Calculations on HfGeO₄ (hafnium germanate) (P4̄m2) with PBEsol (remark: doubtful) yield a harmonic mean of the directional hole effective masses of 1.634 m_0.